amorphous SiO2 with 4.1 OH per nm², reaction [C2H3O2]* + Ru(EtCp)(dmpd) → dmpd* + [C2H3O2]Ru(EtCp) (Ru(EtCp)(dmpd) = (2,4-dimethylpentadienyl)(ethylcyclopentadienyl)ruthenium) at a full inhibitor layer of acetic acid (bound by AcOH + OH* → C2H3O2* + H2O; 3.4 per nm²), less one molecule per cell,, 1.45 nm² cell by rev-vdW-DF2//r2SCAN+rVV10 (remark: not checked against measurements; a higher saddle may lie on the way; from a constrained structure, not a true saddle; one patch of a glass that a learned potential made; the slab has a lower form) => E<sub>TS</sub> relative to the separated reactants 3.59 eV, reaction barrier from the adsorbed state 4.30 eV